DFT results

YPdGa [P-62m], -0.8% (0001) biaxial strain
functional: r²SCAN-L
atomic volume: 19.6 Å3/atom

BaNa2SiS3Se [P1]
functional: PBEsol
remark: doubtful: it relaxed to a cell whose proportions differ from the given one's by over 8%
threshold energy for strong absorption (10 per micrometer): 3.612 eV
power reflection coefficient at 589 nm: 17.93 %
RI at 589 nm: 2.469
absorption index k at 589 nm: 0.000
RI at 193 nm: 2.279
absorption index k at 193 nm: 1.878

Ti2InN [R3m], -4.5% biaxial strain in the (11-20) plane
functional: r2SCAN
atomic volume: 13.6 Å3/atom

Cu8Ga [I4/mmm]
functional: PET-OMat-S (machine-learned potential)
remark: without LO-TO splitting
highest phonon wavenumber at q = 0 (without LO–TO splitting): 212 cm⁻¹